Crystal & System & Method & Remark & Result \\
\hline
adsorbate-free Si$_{0.75}$Ge$_{0.25}$(001)-(2×1) with its in-plane lattice constrained to that of Si (−1.0%) & reaction AsH3(g) → AsH2* + H* (dissociative adsorption) at the two atoms of one dimer (bare Si and bare Si), 2.36 nm² cell & HSE06-D3(BJ)//r2SCAN+rVV10 & not checked against measurements; one random arrangement of the alloy & E$_{ads}$ of the unreacted molecule (negative = bound) -1.19 eV; reaction energy from separated reactants to product -2.52 eV \\
gas-phase dissociative ionization e⁻ + ZnMeEt → ZnMe⁺ + C2H5 + 2 e⁻ & - & B2GP-PLYP-D3(BJ)//ωB97X-D3(BJ) & not checked against measurements & E$_{th}$ (thermochemical, 0 K) 10.05 eV \\
gas-phase ion-pair formation e⁻ + ZnEt(OH) → ZnEt⁺ + OH⁻ + e⁻ & - & ωB97M-V//ωB97X-D3(BJ) & not checked against measurements & E$_{th}$ (thermochemical, 0 K) 9.59 eV \\
the gas-phase dissociative electron attachment e⁻ + WCp(NO) → WCp + NO⁻ & - & ωB97M-V//ωB97X-D3(BJ) & not checked against measurements; a ground state's spin is unsure; spin-contaminated; a structure keeps a stray imaginary mode & E$_{th}$ (thermochemical, 0 K) 3.54 eV \\
dissociation of TaOF$_3$ into TaOF$_2$ and F in the gas phase & - & PBE0-D3(BJ)//ωB97X-D3(BJ) & not checked against measurements & bond dissociation energy (BDE) at 0 K 6.42 eV \\
SiI$_2$CH$_3$* → SiICH$_3$* + I* on the Si-terminated C54-TiSi$_2$(111) surface & - & optB88-vdW//rev-vdW-DF2 & not checked against measurements & Δ$_r$E for separately adsorbed species -0.16 eV \\
amorphous SiO$_2$ film surface with an areal OH density of 4.1/nm² & reaction W(CO)6 → W(CO)5* + CO at a full inhibitor layer of (dimethylamino)trimethylsilane (bound by SiMe3(NMe2) + H* → SiC3H9* + C2H7N; 2.8 per nm²), 1.45 nm² cell & r2SCAN+rVV10 & an unconfirmed saddle; one patch of a glass that a learned potential made; the slab has a lower form & interatomic distance between the reacting tungsten and oxygen atoms at the transition state 3.73 Å; interatomic distance between the reacting tungsten and carbon atoms at the transition state 3.86 Å \\
aqueous Si(NH$_2$)(OH)$_2$-OSiH$_3$ + HF reaction (Si–O cleavage, silicon oxynitride cluster model) & 3 further explicit waters, etchant at 1 mol/L, an alternative to the lowest path found, associative path & LC-ωPBE-D3(BJ)/SMD//B3LYP-D4 & this method missed its lab check & activation free energy at 25 °C (largest rise from the reactants or any earlier minimum) 86.3 kJ/mol \\